a single In adatom on bare InAs(110) by transition-state theory on PBEsol with r²SCAN+rVV10's prefactor (remark: the same calculation in r2SCAN+rVV10 missed its lab check on barriers) -> per-path rate constant for hopping in the lowest-barrier direction at 25 °C 2.3e+07 s⁻¹, per-path rate constant for hopping in the lowest-barrier direction at 100 °C 2.1e+08 s⁻¹, per-path rate constant for hopping in the lowest-barrier direction at 250 °C 2.6e+09 s⁻¹, per-path rate constant for hopping in the lowest-barrier direction at 400 °C 1e+10 s⁻¹
Al(CH3CH(CH2)CH3)2I* → Al(CH3CH(CH2)CH3)I* + CH3CH(CH2)CH3* on the Al/Sc-terminated Al3Sc(111) surface by harmonic transition-state theory on optB88-vdW//rev-vdW-DF2 (remark: the same calculation in rev-vdW-DF2 missed its lab check on barriers) -> log₁₀(k_−1/s⁻¹), reverse step, per site with θ = 1 for each reacting adsorbate, T = 300 °C 6.2, log10 γ at 300 °C, γ = reaction probability per gas-surface collision 0.0